1. monoclinic Rb4Sb2S5 [Cm, monoclinic]: r2SCAN+rVV10 b-axis electron effective mass 0.96 m_e, electron effective mass me* at 11° to [101] 1.0 m_e, electron effective mass me* at 3° to [10−1] 6.0 m_e